DFT results

formula & system & method & remark & Fermi contact term for ¹¹⁵In [MHz] & ¹¹⁵In A-tensor principal value (smallest by absolute value) [MHz] & intermediate-magnitude principal value of the ¹¹⁵In hyperfine tensor [MHz] & ¹¹⁵In hyperfine coupling tensor principal component (largest in magnitude) [MHz] \\
\hline
InGaZnO4 quenched into the amorphous state at 270 K ps⁻¹ & In atom (neighbours O at 2.06, 2.15, 2.15, 2.15 and 2.23 Å; nearest metal Zn at 3.01 Å; 2.72 Å from the defect) at interstitial H (charge 0; as H on metal; nearest metals Zn at 1.8 Å, In at 2.1 Å, In at 2.7 Å, Ga at 3.2 Å and In at 3.5 Å) & LAK on r2SCAN geometries & a learned potential made the glass; the structure isn't a minimum in HSE06; the isotropic part lacks core polarization; this form is never the stable one in HSE06 & -70.4 & -68.4 & -70.3 & -72.5 \\